First-principles data

crystal	symmetry	functional	isochoric specific heat capacity (298 K) [kJ/(kg K)]
Ag3AsO4	R3c	r²SCAN	0.355
Li2SO4·H2O	P21	r²SCAN	1.14
Rb2In2As2O	C2/m	r2SCAN+rVV10	0.292
SrRb2P2O7	C2/c	r²SCAN	0.495
blossite (V2Cu2O7)	-	r²SCAN	0.595
Sr6YRhB6O18	R-3	r²SCAN	0.504
BiCu2O6As	Pnma	r²SCAN	0.379
V3NiZn2O8	C2	r2SCAN+U	0.565
LiO3	Imm2	r²SCAN	1.35
moskvinite YNa2KSi6O15	-	r²SCAN	0.706
Ti2V2O7	P1	r2SCAN+U	0.655
Ba4OBr6	P63mc	r2SCAN+rVV10	0.254
Ba3B2Se6	C2/m	r2SCAN+rVV10	0.269
SnBa2Se2S2	P21/m	r2SCAN+rVV10	0.269
Zn2SrBaO2Te2	P3m1	r²SCAN	0.286
C2H6N4NaO4P	C2/c	r2SCAN+rVV10	1.04
LaP5O14	P21/c	r²SCAN	0.598
CoPr2BaS5	I4/mcm	r²SCAN	0.328
Au2CaF8	I422	r²SCAN	0.392
Cd2SrSb2	P-3m1	r2SCAN+rVV10	0.220
SnBa5Te6	C2/m	r2SCAN+rVV10	0.188
Sr3SbBO3	P63/mmc	r²SCAN	0.355
ZnBa2Si2O7	C2/c	r²SCAN	0.425
AuRhO2	P63/mmc	r²SCAN	0.228
MgHgS2	Pmc21	r²SCAN	0.314
SnCa2O4	Pbam	r²SCAN	0.528
InMg2SbN4	Pmn21	r²SCAN	0.427
Tm2SrO4	Pnma	r²SCAN	0.297
GaSbO4	Cmmm	r²SCAN	0.421
ZrMnSr2S5	Cmc21	r²SCAN	0.431
CuGeO3	P21/c	r²SCAN	0.496
ErMnO3	Pnma	r2SCAN+U	0.361